{"formula": "isolated Tc⁰–Re⁰ atom pair", "case": "lowest electronic state found, unrestricted calculation", "xc": "scalar-relativistic MP2", "remark": "less sure, as one determinant describes the pair poorly; unlike r2SCAN's", "net unpaired electron count at an internuclear distance of 1.6 Å": 0.00}
{"formula": "isolated Ta⁰–Hg⁰ atom pair", "case": "lowest electronic state found, unrestricted calculation", "xc": "scalar-relativistic PBE0", "remark": "unlike r2SCAN's", "net unpaired electron count at an internuclear distance of 2.6 Å": 3}